Calculations on monoclinic In2FeMnO6 (Pc, No. 7) with r2SCAN yield a maximum local moment m_max of 3.80 μB, a saturation magnetization of 0.00 T and a FM stabilisation energy against the most favourable competing order of -86 meV per magnetic atom.

Calculations on La2RhO4 (Cmce) with r2SCAN (remark: the magnetic order is undecided) yield a maximum local moment m_max of 0.64 μB, a saturation magnetization of 0.11 T and a FM stabilisation energy against the most favourable competing order of 0.0 meV per magnetic atom.